Computed values

| crystal | space group | functional | result |
|---|---|---|---|
| Nb4W2RuCu | R-3m | rMS-RPBEl | electronic density of states near the Fermi level (within about 0.2 eV) 0.577 states/eV per atom |
| Br3F | Cmc21 | HSE06+D3 | density ρ 3.422 g cm⁻³; average nearest-neighbor distance 2.082 Å; a-axis length 7.480 Å; b 8.598 Å; lattice parameter c 7.807 Å; average first-shell bond length around the Br site 2.163 Å |